Simulation summary

| compound | symmetry | system | method | remark | result | observed |
|---|---|---|---|---|---|---|
| Hf₇PtBa₈O₂₄ | C2/m | spin-paired calculation | r²SCAN+rVV10 | - | computed band gap 3.07 eV | - |
| rock salt calcia | Fm-3m | - | r2SCAN | - | mean linear thermal expansion at 300 K in the full quasi-harmonic approximation by r2SCAN 12.2 10⁻⁶/K; share of the positive part of the expansion at 300 K that modes with a negative Grüneisen parameter cancel, by r2SCAN 0.00 %; mismatch between 17 × 10⁻⁶/K and the mean linear thermal expansion at 300 K by r2SCAN 5.4 10⁻⁶/K | linear thermal expansion coefficient 13 10⁻⁶/K (ceramic, 298 to 673 K, 96.3% dense) |
| (10-10) PdNiSi surface | P-62m | spin-paired calculation | r2SCAN | - | work function 4.74 eV | - |
| In₂HgS₂ | P-3m1 | - | HSE06 | - | formation energy -0.45 eV/atom | - |
| WPdO₄ | Pnma | - | r²SCAN+U | - | density 5.58 g/cm³ | - |
| Cu₃TeSe₂ | Imm2 | - | r2SCAN | - | formation energy -0.14 eV/atom | - |
| CoAlB₂O₆ | P2₁/c | spin-paired calculation | r2SCAN | - | formation energy -2.42 eV/atom | - |
| W₂V₉TiSi₄ | P-4m2 | - | r2SCAN | - | density 7.67 g/cm³; energy above competing phases 55 meV/atom; cohesive energy 5.54 eV/atom; states at Fermi level 1.14 per eV per atom | - |
| BiNb3SbTe5 | Fmm2 | temperature: 600, bands: hse06, carriers: holes, doping: 19 | perturbation theory (r²SCAN) | - | electronic permittivity, as AMSET was given it 22.9 | - |
| Zn₂HgSbI₃ | Pmm2 | carriers: both | HSE06 | or more | hole mass in HSE06, in the heaviest direction 50 mₑ | - |
| CrTaO₄ (chromium(III) tantalate) | Pmc2₁ | - | r²SCAN+U | - | formation energy -2.78 eV/atom | - |
| BaRa | Cmcm | - | r2SCAN | - | largest atomic moment 0.13 μB; magnetisation 0.00 T; size of the spin polarisation at Fermi level 0.00 % | - |
| YBiHf2O7 | Cc | - | r2SCAN | - | net magnetic moment 0.00 μB/atom | - |
| NbTiBa₂O₆ | Fm-3m | - | r²SCAN+rVV10 | - | density 6.45 g/cm³; energy above competing phases -3 meV/atom; cohesive energy 6.68 eV/atom; states at Fermi level 0.23 per eV per atom | - |
| BiAgO₂ | Pc | - | optB86b-vdW | - | computed band gap 1.19 eV | - |
| AuCa₂O₃ | C2/m | - | r2SCAN | - | computed Kane energy of the transition across the least direct gap 1.94 eV | - |
| InMg₂B₂ | R-3m | spin-orbit: if heavy | r²SCAN with the coupling to phonons | - | Sommerfeld coefficient γ in r2SCAN, with any correction for spin-orbit coupling 3.75 mJ/(mol K²) | - |
| SmFeO₃ (samarium ferrite) | R3c | - | HSE06, on the structure from r²SCAN+U, of the electrons alone, at long wavelengths | - | birefringence 0.086; refractive index 2.257 | - |
| BiCuSn3Se5 | P3m1 | - | r2SCAN | - | net magnetic moment 0.00 μB/atom | - |
| Ti₂PoO₆ | C2/m | - | r²SCANh | - | formation energy -2.58 eV/atom | - |
| Ni₃K₂TeO₈ | P2₁/c | - | r²SCAN+U | - | density 4.39 g/cm³; energy above competing phases 11 meV/atom | - |
| GaAgSi₂P₄ | I-4 | - | an optimally tuned hybrid (PBE-based) | - | tuned share of exact exchange at short range 20.1 %; spread of the Wannier function that it's tuned on 3.40 Å² | - |
| GaSiAsSe | R3m | - | TASK | - | computed band gap 1.60 eV | - |
| In₂Cu₂Pd₅ | Cmcm | start: r²SCAN | G0W0 from r²SCAN | - | lifetime of electrons at 2 eV by G0W0 13.3 fs; inelastic mean free path of electrons at 2 eV by G0W0 15.0 nm; lifetime of holes at 2 eV by G0W0 8.1 fs; inelastic mean free path of holes at 2 eV by G0W0 1.0 nm; inelastic mean free path of electrons at 5 eV by G0W0 2.5 nm | - |